ZnMnSi4O10 (#130)
functional: r2SCAN+U
calculated derivative of the smallest direct gap with respect to ln V: 1.69 eV
logarithmic derivative of the magnetic moment with respect to volume: 0.01
bulk modulus: 114 GPa

TlI3 (thallium(I) triiodide) (#62)
functional: r2SCAN+rVV10
electron density-of-states effective mass: 1.9 mₑ
conduction-band effective DOS at 300 K: 6.4e+19 cm⁻³
energy of the next conduction band above the lowest one: 0.00 eV
hole effective mass mh*: 1.2 mₑ
hole DOS mass mdh: 3.1 mₑ
effective density of states in the valence band at 300 K: 1.3e+20 cm⁻³